Simulation summary

* trigonal AcAgTeO$_6$ (P312): mBEEF (remark: doubtful: a missing or small moment may come from starting with too little spin, or none) density of states within about 0.2 eV of the Fermi energy 0.910 states/eV per atom
* orthorhombic Hf$_2$GaSi$_2$ (Immm): SCAN+rVV10 density of states within about 0.2 eV of the Fermi energy 0.407 states/eV per atom
* V2AlO6 (C2/m): optPBE-vdW density of states within about 0.2 eV of the Fermi energy 0.393 states/eV per atom, spin polarization near E$_F$ 84.58 %, largest atomic spin magnetic moment 0.489 μ_B
* cubic Ti$_3$GeO (Pm$\bar{3}$m), on the lattice of Ti3PbO: DFT (LDA) density of states within about 0.2 eV of the Fermi energy 1.716 states/eV per atom, spin polarization near E$_F$ 6.96 %, largest atomic spin magnetic moment 0.214 μ_B
* ZrCuGe (P4/nmm): MS2 density of states within about 0.2 eV of the Fermi energy 0.389 states/eV per atom
* hexagonal WAl$_2$ (P6$_4$22), at 6 GPa: hybrid DFT (HSE06) density of states within about 0.2 eV of the Fermi energy 0.528 states/eV per atom
* rhombohedral Ti$_3$C$_2$ (R$\bar{3}$m), at 5 GPa: SG4 density of states within about 0.2 eV of the Fermi energy 0.447 states/eV per atom
* cubic MoPt$_3$ (Pm$\bar{3}$m), -1.5% biaxial strain in the (001) plane: DFT (r2SCAN) density of states within about 0.2 eV of the Fermi energy 0.687 states/eV per atom, spin polarization near E$_F$ 68.21 %, largest atomic spin magnetic moment 1.665 μ_B